crystal; space group; functional; result
Pb4Y3BiO14; R-3m; r2SCAN; "mean Bader atomic volume of lead 14.2 Å^3; mean Bader atomic volume of yttrium 12.9 Å^3; mean Bader atomic volume of bismuth 17.5 Å^3; mean Bader atomic volume of oxygen 14.0 Å^3"
Bi2 Mg5; C2/c; r2SCAN+rVV10; "mean Bader atomic volume of magnesium 13.8 Å^3; mean Bader atomic volume of bismuth 53.0 Å^3"
Co3 Ir1 Sc2; R3̄m; r2SCAN; "mean Bader atomic volume of scandium 10.6 Å^3; mean Bader atomic volume of cobalt 14.3 Å^3; mean Bader atomic volume of iridium 23.1 Å^3"
Cr1 I6 Mg2; C2/m; r2SCAN+U+rVV10; "mean Bader atomic volume of magnesium 6.5 Å^3; mean Bader atomic volume of chromium 13.9 Å^3; mean Bader atomic volume of iodine 46.4 Å^3"
Nb2 S4 Se2 V1; P3m1; r2SCAN+rVV10; "mean Bader atomic volume of niobium 12.6 Å^3; mean Bader atomic volume of vanadium 9.9 Å^3; mean Bader atomic volume of selenium 27.1 Å^3; mean Bader atomic volume of sulfur 24.1 Å^3"
CsGd2Ag3Se5; Cmcm; r2SCAN+rVV10; "mean Bader atomic volume of cesium 35.4 Å^3; mean Bader atomic volume of silver 21.7 Å^3; mean Bader atomic volume of gadolinium 17.3 Å^3; mean Bader atomic volume of selenium 30.8 Å^3"
Cr1 Rh4 Zn3; P4/mmm; r2SCAN; "mean Bader atomic volume of chromium 9.7 Å^3; mean Bader atomic volume of rhodium 16.4 Å^3; mean Bader atomic volume of zinc 10.5 Å^3"
C6H14AgClN2O4; P21/m; r2SCAN+rVV10; "mean Bader atomic volume of silver 23.5 Å^3; mean Bader atomic volume of carbon 7.5 Å^3; mean Bader atomic volume of oxygen 16.5 Å^3; mean Bader atomic volume of nitrogen 12.6 Å^3; mean Bader atomic volume of hydrogen 5.3 Å^3; mean Bader atomic volume of chlorine 5.4 Å^3"
In4 Sn2 Sr3; C2/m; r2SCAN; "mean Bader atomic volume of strontium 21.4 Å^3; mean Bader atomic volume of indium 32.9 Å^3; mean Bader atomic volume of tin 42.2 Å^3"
F6 K2 V1; C2/m; r2SCAN+U; "mean Bader atomic volume of potassium 18.2 Å^3; mean Bader atomic volume of vanadium 6.4 Å^3; mean Bader atomic volume of fluorine 14.1 Å^3"
Mg4Co7Sb6; Im-3m; r2SCAN; "mean Bader atomic volume of magnesium 5.9 Å^3; mean Bader atomic volume of cobalt 15.3 Å^3; mean Bader atomic volume of antimony 24.8 Å^3"
BaAu3Al4; P4/mmm; r2SCAN; "mean Bader atomic volume of barium 25.4 Å^3; mean Bader atomic volume of gold 35.5 Å^3; mean Bader atomic volume of aluminum 9.2 Å^3"
Nb1 Rh2 Ti1; P4/mmm; r2SCAN; "mean Bader atomic volume of titanium 8.8 Å^3; mean Bader atomic volume of niobium 14.6 Å^3; mean Bader atomic volume of rhodium 18.7 Å^3"
Ga2 Mn1 Y1; Cmcm; r2SCAN; "mean Bader atomic volume of yttrium 16.0 Å^3; mean Bader atomic volume of manganese 16.3 Å^3; mean Bader atomic volume of gallium 21.3 Å^3"
Ag1 O1 Sc2 Y1; P4/mmm; r2SCAN; "mean Bader atomic volume of yttrium 16.1 Å^3; mean Bader atomic volume of scandium 13.2 Å^3; mean Bader atomic volume of silver 37.1 Å^3; mean Bader atomic volume of oxygen 12.3 Å^3"
Pt4 Sb4 Ti2 Zr1; I4̄2m; r2SCAN; "mean Bader atomic volume of zirconium 14.1 Å^3; mean Bader atomic volume of titanium 10.9 Å^3; mean Bader atomic volume of platinum 26.0 Å^3; mean Bader atomic volume of antimony 25.5 Å^3"
Ir2 Mg5 Rh1; Pbam; r2SCAN; "mean Bader atomic volume of magnesium 5.6 Å^3; mean Bader atomic volume of rhodium 28.7 Å^3; mean Bader atomic volume of iridium 34.9 Å^3"
YMn2Si2C; P4/mmm; r2SCAN; "mean Bader atomic volume of yttrium 14.2 Å^3; mean Bader atomic volume of manganese 10.5 Å^3; mean Bader atomic volume of silicon 18.1 Å^3; mean Bader atomic volume of carbon 11.1 Å^3"
V2WRu9; R3m; r2SCAN; "mean Bader atomic volume of vanadium 9.2 Å^3; mean Bader atomic volume of tungsten 12.9 Å^3; mean Bader atomic volume of ruthenium 14.8 Å^3"
Nb14 Rh1 Ta1; P4/mmm; r2SCAN; "mean Bader atomic volume of tantalum 18.9 Å^3; mean Bader atomic volume of niobium 17.4 Å^3; mean Bader atomic volume of rhodium 20.9 Å^3"
Mn1 O6 Pt1 Sr1; P312; r2SCAN; "mean Bader atomic volume of strontium 17.6 Å^3; mean Bader atomic volume of manganese 6.5 Å^3; mean Bader atomic volume of platinum 11.6 Å^3; mean Bader atomic volume of oxygen 14.0 Å^3"
Ca3 Si3 Zn2; Cmcm; r2SCAN; "mean Bader atomic volume of calcium 14.6 Å^3; mean Bader atomic volume of zinc 20.8 Å^3; mean Bader atomic volume of silicon 29.7 Å^3"
Mn1 O6 Sn1 Sr2; Fm3̄m; r2SCAN+U; "mean Bader atomic volume of strontium 15.6 Å^3; mean Bader atomic volume of manganese 6.5 Å^3; mean Bader atomic volume of tin 9.1 Å^3; mean Bader atomic volume of oxygen 12.4 Å^3"
Al1 Cu4 Ti1; Cmmm; r2SCAN; "mean Bader atomic volume of titanium 9.9 Å^3; mean Bader atomic volume of copper 14.6 Å^3; mean Bader atomic volume of aluminum 7.8 Å^3"
Na1 O10 Te4 Y1; P4₂/nbc; r2SCAN; "mean Bader atomic volume of sodium 7.8 Å^3; mean Bader atomic volume of yttrium 11.8 Å^3; mean Bader atomic volume of tellurium 21.0 Å^3; mean Bader atomic volume of oxygen 15.5 Å^3"
O2 Sc1 Te1 Y1; P2₁/m; r2SCAN; "mean Bader atomic volume of yttrium 13.7 Å^3; mean Bader atomic volume of scandium 9.9 Å^3; mean Bader atomic volume of oxygen 13.8 Å^3; mean Bader atomic volume of tellurium 42.5 Å^3"
Ti2Ni2RhPtAl2; P-4m2; r2SCAN; "mean Bader atomic volume of titanium 9.2 Å^3; mean Bader atomic volume of nickel 15.0 Å^3; mean Bader atomic volume of rhodium 22.7 Å^3; mean Bader atomic volume of platinum 25.0 Å^3; mean Bader atomic volume of aluminum 6.7 Å^3"
Ba1 In6 Pt1; P4/mmm; r2SCAN; "mean Bader atomic volume of barium 29.1 Å^3; mean Bader atomic volume of platinum 26.6 Å^3; mean Bader atomic volume of indium 26.1 Å^3"
Co1 La8 Ni2 Ru1; P2/m; r2SCAN; "mean Bader atomic volume of lanthanum 30.7 Å^3; mean Bader atomic volume of cobalt 27.9 Å^3; mean Bader atomic volume of nickel 30.6 Å^3; mean Bader atomic volume of ruthenium 34.7 Å^3"
Ti4Ir3; P-1; r2SCAN; "mean Bader atomic volume of titanium 9.7 Å^3; mean Bader atomic volume of iridium 21.9 Å^3"
Cu2 Mg2 Sr1; C2/m; r2SCAN; "mean Bader atomic volume of strontium 21.5 Å^3; mean Bader atomic volume of magnesium 15.7 Å^3; mean Bader atomic volume of copper 31.0 Å^3"
Y5Co2Bi; I4/mcm; r2SCAN; "mean Bader atomic volume of yttrium 19.8 Å^3; mean Bader atomic volume of cobalt 29.5 Å^3; mean Bader atomic volume of bismuth 44.3 Å^3"